First-principles data

ScNi<sub>6</sub>As<sub>4</sub> in P-6m2; DFT-r2SCAN; V/N 13 Å^3/atom
LiPd<sub>6</sub>As in P4/mmm, (001) surface plane, sites: 2; RPA, on RPBE's structures; hydrogen adsorption energy in the random phase approximation -0.56 eV; ΔE<sub>ads</sub> of CO at the RPA level -1.56 eV; RPA relative adsorption energy E<sub>ad</sub>(H) − E<sub>ad</sub>(CO) 1.00 eV